DFT results

HSE06 on r²SCAN geometries run on amorphous phase of InGaZnO₄ (270 K/ps quench), In atom (bonded to 5 O; to 6 O without the defect; 2.66 Å from the defect) at an O vacancy holding one H (charge -1; as H on metal; the missing O was bonded to 2 In, 1 Ga and 1 Zn; nearest metals In at 1.9 Å, Ga at 1.9 Å, Zn at 2.0 Å, In at 2.7 Å and Ga at 3.6 Å) (remark: such values missed their lab check, which had only other elements; a learned potential made the glass; it may ionize in a larger cell; metals trap two of the electrons, and in HSE06 such forms are almost never as stable as charge +1) finished: C_Q (e²qQ/h) of ¹¹⁵In = -151 MHz
HSE06-D3(BJ)//r²SCAN+rVV10 run on OH-terminated SiO₂(101) (α-cristobalite, single silanols, 4.9 OH nm⁻²), etch step (*O)3SiCl + Cl2(g) → (*O)2SiCl2 + *OCl (Cl2 breaking the Si-O back bond), 1.63 nm² cell (remark: r2SCAN+rVV10 missed its lab check on barriers; a lower path may exist) finished: activation barrier relative to the adsorbed reactants = 3.15 eV, saddle-point energy relative to the separated-reactant asymptote = 2.79 eV, reverse barrier height = 0.68 eV, overall activation energy (maximum energy increase from any state to any subsequent state) = 3.15 eV